Q: What does PBEsol+DMFT at 600 K give for CrO3V in R-3 (double counting: following, kelvin: 600)?
A: The relative spectral weight of the magnetic ions at the poorer edge of that gap is 83 %.

Task: estimate the PBEsol+DMFT at 600 K result for Cr2Se4Zn in P6_3mc (double counting: following, kelvin: 600).
Answer: relative spectral weight of the magnetic ions at the poorer edge of that gap 44 %

Q: What does PBEsol+DMFT at 600 K give for MnNa6O4 in P6_3mc?
A: The relative spectral weight of the magnetic ions at the poorer edge of that gap is 1 %.

Q: What does PBEsol+DMFT at 600 K give for FeMgMoO4 in Imma (double counting: following, kelvin: 600)?
A: The relative spectral weight of the magnetic ions at the poorer edge of that gap is 74 %.

Task: estimate the PBEsol+DMFT at 600 K result for CaFe3O5 in Cmcm.
Answer: relative spectral weight of the magnetic ions at the poorer edge of that gap 39 %

Task: estimate the PBEsol+DMFT at 600 K result for CoO6SbSr2 in P-1 (double counting: following, kelvin: 600).
Answer: relative spectral weight of the magnetic ions at the poorer edge of that gap 76 %

Q: What does PBEsol+DMFT at 600 K give for RbFeCl3 in C2/c?
A: The relative spectral weight of the magnetic ions at the poorer edge of that gap is 93 %.

Q: What does PBEsol+DMFT at 600 K give for As2Cs2V in Ibam (double counting: following, kelvin: 600)?
A: The relative spectral weight of the magnetic ions at the poorer edge of that gap is 0.0 %.